Computed values

r2SCAN gives ScRuIrAl (space group F-43m) a wavelength (dip in reflectance) of 450 nm and a reflectance (dip in reflectance) of 31 %.
r2SCAN predicts that Y2MnCuC (space group P4/mmm) has a wavelength (dip in reflectance) of 620 nm and a reflectance (dip in reflectance) of 40 %.
r2SCAN gives CaGaSi (space group I41md) a wavelength (dip in reflectance) of 620 nm and a reflectance (dip in reflectance) of 37 %.
r2SCAN+rVV10 gives 1T-TiSe₂ a wavelength (dip in reflectance) of 490 nm and a reflectance (dip in reflectance) of 24 %.
r2SCAN predicts that Mn₃Ru₄Al (space group Pmmm, orthorhombic) has a wavelength (dip in reflectance) of 520 nm and a reflectance (dip in reflectance) of 55 %.
r2SCAN+rVV10 predicts that Ba₄O₃ (space group R3̄m, rhombohedral) has a wavelength (dip in reflectance) of 540 nm and a reflectance (dip in reflectance) of 6 %.
r2SCAN predicts that LaYAgGa (space group F4̄3m, cubic) has a wavelength (dip in reflectance) of 610 nm and a reflectance (dip in reflectance) of 49 %.
r2SCAN predicts that RuRhZnSi (space group F4̄3m, cubic) has a wavelength (dip in reflectance) of 710 nm and a reflectance (dip in reflectance) of 41 %.
r2SCAN gives CsCl-type ScPt a wavelength (dip in reflectance) of 450 nm and a reflectance (dip in reflectance) of 12 %.
r2SCAN+rVV10 gives SrMgSb2 (space group P4/nmm) a wavelength (dip in reflectance) of 630 nm and a reflectance (dip in reflectance) of 20 %.
r2SCAN predicts that YScTeS (space group R3m, rhombohedral) has a wavelength (dip in reflectance) of 460 nm and a reflectance (dip in reflectance) of 28 %.
r2SCAN gives Mn₂FeGa (space group Fm3̄m, cubic) a wavelength (dip in reflectance) of 480 nm and a reflectance (dip in reflectance) of 44 %.
r2SCAN gives ZrRhCu₄ (space group F4̄3m, cubic) a wavelength (dip in reflectance) of 390 nm and a reflectance (dip in reflectance) of 46 %.
r2SCAN predicts that VFePdPt (space group I4̄m2, tetragonal) has a wavelength (dip in reflectance) of 480 nm and a reflectance (dip in reflectance) of 56 %.
r2SCAN predicts that Sr₂ZrPd₃As₄ (space group P4̄m2, tetragonal) has a wavelength (dip in reflectance) of 420 nm and a reflectance (dip in reflectance) of 34 %.
r2SCAN gives MgRh6SiAs3 (space group P-6m2) a wavelength (dip in reflectance) of 520 nm and a reflectance (dip in reflectance) of 46 %.
r2SCAN+rVV10 predicts that Ba₂AuZnN (space group P2₁/m, monoclinic) has a wavelength (dip in reflectance) of 640 nm and a reflectance (dip in reflectance) of 25 %.
r2SCAN predicts that LaCo2SiP (space group I4mm) has a wavelength (dip in reflectance) of 490 nm and a reflectance (dip in reflectance) of 36 %.
r2SCAN+rVV10 gives Y2SnSe (space group R-3m) a wavelength (dip in reflectance) of 740 nm and a reflectance (dip in reflectance) of 36 %.
r2SCAN gives Mg₈Ir₂Sn (space group Immm, orthorhombic) a wavelength (dip in reflectance) of 560 nm and a reflectance (dip in reflectance) of 54 %.
r2SCAN gives Ba3Au4 (space group Immm) a wavelength (dip in reflectance) of 550 nm and a reflectance (dip in reflectance) of 36 %.
r2SCAN gives La₂Pd₄InSn (space group P3̄m1, trigonal) a wavelength (dip in reflectance) of 550 nm and a reflectance (dip in reflectance) of 31 %.
r2SCAN gives ZrPd₂Zn₃ (space group P4mm, tetragonal) a wavelength (dip in reflectance) of 400 nm and a reflectance (dip in reflectance) of 39 %.
r2SCAN gives YCo2Sb2 (space group P4/nmm) a wavelength (dip in reflectance) of 500 nm and a reflectance (dip in reflectance) of 38 %.
r2SCAN gives Ba₄Cu₃In (space group Pmm2, orthorhombic) a wavelength (dip in reflectance) of 440 nm and a reflectance (dip in reflectance) of 37 %.
r2SCAN predicts that Ni (space group I4/mmm) has a wavelength (dip in reflectance) of 550 nm and a reflectance (dip in reflectance) of 65 %.
r2SCAN+rVV10 predicts that Ba₆Sn₂OS (space group Fm3̄m, cubic) has a wavelength (dip in reflectance) of 440 nm and a reflectance (dip in reflectance) of 31 %.
r2SCAN predicts that CuS₂ (space group Pnnm, orthorhombic) has a wavelength (dip in reflectance) of 550 nm and a reflectance (dip in reflectance) of 7 %.
r2SCAN gives Zr4Rh3Cu (space group Pmmm) a wavelength (dip in reflectance) of 460 nm and a reflectance (dip in reflectance) of 32 %.
r2SCAN predicts that Sr₂Pd₂Pt₂P₃ (space group I4̄m2, tetragonal) has a wavelength (dip in reflectance) of 480 nm and a reflectance (dip in reflectance) of 38 %.
r2SCAN gives Fe3PdN (space group Pm-3m) a wavelength (dip in reflectance) of 610 nm and a reflectance (dip in reflectance) of 45 %.
r2SCAN gives DyRhIn (space group P-62m) a wavelength (dip in reflectance) of 610 nm and a reflectance (dip in reflectance) of 45 %.